* TiN (titanium nitride) [Fm-3m, cubic], Ti-site V at the energy barrier top for 1/2[1-10] shear on (110): DFT-r2SCAN local magnetic moment on V in the site adjacent to the fault plane 1.19 μ_B, magnetic moment of V far from the fault 1.53 μ_B